{"formula": "AlInB2Sb4", "sg": "No. 115", "case": "2/2 superlattice", "xc": "PBE", "density [g/cm³]": 5.357, "mean distance to the nearest neighbour [Å]": 2.468, "lattice constant a [Å]": 4.066, "lattice constant c [Å]": 24.39, "mean distance from In to its 4 nearest neighbours [Å]": 2.790, "mean distance from Al to its 4 nearest neighbours [Å]": 2.640}
{"formula": "Li2SrTaNbO7", "sg": "No. 123", "case": "2/2 superlattice", "xc": "AM05", "hole mass (harmonic mean over directions) [m_e]": 1.681}